First-principles data

Q: What does r²SCAN with HSE06 band edges give for a S self-interstitial in orthorhombic CaHfS3 (No. 62) (remark: further charges may be stable)?
A: The 0–0 transition energy for electron capture starting from charge state +2 is 1.89 eV and the reorganization energy for electron capture by the q = +2 defect is 1.73 eV.